| crystal | space group | case | method | remark | result |
|---|---|---|---|---|---|
| amorphous BN (sp²-bonded) containing one interstitial In atom | - | q = +3 e, Fermi level in mid-gap, arithmetic mean over the global-minimum sites of the cells | HSE06 on r2SCAN geometries | not checked against measurements; the glass is a bond-switching model; the glass settled further in some cells; charge or spin leaves the guest in some cells; an electronic state is unsure; this method may prefer other sites | solution energy relative to a free indium atom 2.06 eV |
| orthorhombic nickel monosilicide (NiSi) | Pnma, #62 | MnP-type, b < a < c, uniaxial strain perpendicular to (100), transverse lattice vectors fixed | RPBE | not checked against measurements; not well converged with the k-mesh, so an early peak may not be real | uniaxial-strain ideal strength σ_ideal at the first Cauchy stress maximum 24.9 GPa; engineering tensile strain at peak stress 21 % |
| third intermediate in the aqueous cleavage of the Ge-O bond of Ge(OH)3-OH by HF with H3O⁺ | - | 3 further explicit waters, etchant at 1 mol/L, its parts already together, associative path; at this point: adduct | B3LYP-D4/C-PCM | - | Ge–O_LG distance (LG: leaving group) 1.990 angstrom; Ge–F bond distance (new bond) 1.841 angstrom; new bond–leaving group bond angle 179 degrees |
| gas-phase reaction Mo(cyclo[CH2CHCHCHCHCHCH])(CO)2 + SiH3OH → MoH(cyclo[CH2CHCHCHCHCHCH])(OSiH3)(CO)2 | - | second reactant: a molecular model of a lone silanol, in its smallest model; surface modeled: silica | transition-state theory with Eckart tunneling on ωB97M-V//ωB97X-D3(BJ) | not checked against measurements | log10 of the bimolecular rate constant in cm³/(molecule·s) at 100 °C (high-pressure limit) -16.1; log10 of the bimolecular rate constant in cm³/(molecule·s) at 200 °C (high-pressure limit) -15.9; log10 of the bimolecular rate constant in cm³/(molecule·s) at 300 °C (high-pressure limit) -15.8; log10 of the bimolecular rate constant in cm³/(molecule·s) at 400 °C (high-pressure limit) -15.6 |
| decomposition of surface-bound cyclo[CH(SiH3)CHCHCHCH] to surface cyclopentadienyl and surface SiH3 on TaSi2(10-12) terminated by Si | - | - | harmonic transition-state theory on rev-vdW-DF2 | this method missed its lab check on barriers | log10(k_rev/s⁻¹) at 300 °C, per site at unit coverages 5.7; reactive sticking coefficient at 300 °C (log10) 0.0 |
| 4H-silicon carbide | P6_3mc, #186 | O_C, 4H, C(h) site, q = 0, O off-center, orientational average | PBEsol (partly with r2SCAN force constants) + T-matrix and Boltzmann transport | the same calculation in r2SCAN missed its lab check; from a small supercell, whose images affect the defect strongly | defect concentration n_d that lowers κ_L by 10% at 300 K 2.1e+18 per cm³; defect concentration n_d that lowers κ_L by 50% at 300 K 4.3e+19 per cm³ |
| the aqueous conversion of [Pb(C5H7O2)(H2O)3]⁺ (roughly square pyramidal, singlet, ligand bound by 2 carbonyl O) to [Pb(C5H7O2)]⁺ (bent, singlet, ligand bound by 2 carbonyl O) | - | balanced by liquid water; ligand, in any protonation state: acetylacetonate | LC-ωPBE-D3(BJ)/SMD//B3LYP-D4 with no outer waters | not checked against measurements | change in standard Gibbs free energy at 25 °C -0.4 kJ/mol |
| MoOCl4 on hydroxylated monoclinic ZrO2(-111) with 4.5 bridging OH per nm² | - | adsorbed as the whole molecule, 0.75 per square nanometre | r2SCAN+rVV10 | a bond of the surface opens | deformation energy of the substrate 2.02 eV; adsorbate distortion energy 3.38 eV; interaction energy of adsorbate and substrate frozen in their adsorbed geometries -7.84 eV; E_ads,nl (nonlocal dispersion part of the adsorption energy) -0.61 eV; change in zero-point energy upon adsorption 0.03 eV; ω_max of the adsorbate (harmonic) 978 cm⁻¹ |
| PH3/CoAl(110) with mixed Al/Co termination | - | - | rev-vdW-DF2 | this method missed its lab check | adsorption energy ΔE_ads (exothermic negative) -1.68 eV |
| α-cristobalite SiO2(101) with 4.9 single silanols per nm² | - | reaction Hf-O-H* + ZrCl4 → Hf-O-ZrCl3* + HCl (next cycle's ligand exchange; following O-H* + HfCl4 → O-HfCl3* + HCl and then O-HfCl3* + H2O → O-HfCl2(OH)* + HCl and then O-HfCl2(OH)* + H2O → O-HfCl(OH)2* + HCl and then O-HfCl(OH)2* + H2O → O-Hf(OH)3* + HCl; the grafted Hf is bonded to one O and one OH of the surface), 1.63 nm² cell | r2SCAN+rVV10 | - | q_Bader of the reacting O atom at the TS -1.27 e; q_Bader of the reacting H atom at the TS 0.41 e; q_Bader of the reacting Zr atom at the TS 2.51 e; q_Bader of the reacting Cl atom at the TS -0.40 e |
| low-density a-InGaZnO4 (ρ = 4.75 g/cm³) | - | Zn atom (neighbours O at 1.90, 1.93 and 1.94 Å; H at 1.76 Å; nearest metal Zn at 2.92 Å; 1.76 Å from the defect) at interstitial H (charge 0; as H on metal; nearest metals Zn at 1.8 Å, Zn at 1.8 Å, In at 2.7 Å, Ga at 2.9 Å and In at 3.1 Å) | HSE06 on r2SCAN geometries | a learned potential made the glass; the structure isn't a minimum in HSE06; this form is never the stable one in HSE06 | l = 0 component of the spin population in the atom's PAW augmentation sphere -0.001 electrons; n_p↑ − n_p↓ within the atomic PAW sphere 0.024 electrons; on-site d spin population (PAW sphere) 0.041 electrons |
| gas-phase conversion of SiH2Cl2 to SiHCl2N(CH3)2 via protonolysis by HN(CH3)2 with release of H2 | - | - | r2SCAN-D4//ωB97X-D3(BJ) | the same calculation in ωB97M-V missed its lab check on activation energies | singlet TS enthalpy relative to isolated reactants (T = 298 K) 96.4 kJ/mol |
| bare molybdenum(110) | - | reaction Hf(NMe2)4 → Hf(NMe2)3* + NMe2* (Hf(NMe2)4 = tetrakis(dimethylamido)hafnium) at a full inhibitor layer of butylphosphonic acid (bound by BuPO3H2 → PC4H10O3* + ½ H2; 5.9 per nm²), less one molecule per cell,, A = 1.54 nm², P = 10 Pa | transition-state theory on rev-vdW-DF2//r2SCAN+rVV10 | not checked against measurements; a structure isn't fully relaxed; a surface atom is drawn up, over an unknown barrier; from a constrained structure, not a true saddle; the inhibitors move aside, over an unknown barrier; the reference layer relaxed to a lower form; with estimated vibrations | log k (base 10, k in s⁻¹) for the surface reaction from the adsorbed state at 250 °C -83.3 |
| reaction Mo(N(CH3)2)2(NH3)* → Mo(N(CH3)2)2* + NH3* on Mo/N-terminated β-Mo2N(001) | - | - | harmonic transition-state theory on r2SCAN+rVV10//rev-vdW-DF2 | the same calculation in rev-vdW-DF2 missed its lab check on barriers; the program warned about an electronic state | log10(k_rev/s⁻¹) at 300 °C, per site at unit coverages 3.3 |
| gaseous HfCl3(OiPr) | - | name: trichloro(isopropoxo)hafnium | ωB97M-V without VV10//ωB97X-D3(BJ) | not checked against measurements | rotationally averaged electronic polarisability in the static limit 18.2 Å3 |
| Ge-O scission by H3PO4 (aqueous, Ge cluster model GeH(GeH3)2-OH) | - | 1 M etchant, 3 more waters treated explicitly, associative channel | r2SCAN-D4/SMD//B3LYP-D4 | this method missed its lab check; the change with temperature is unreliable; rough, as its top isn't a saddle | log10 of the Eyring rate constant per bond (s⁻¹) at 80 °C and 1 M etchant 4.1; log10 of the Eyring rate constant per bond (s⁻¹) at 160 °C and 1 M etchant 4.0 |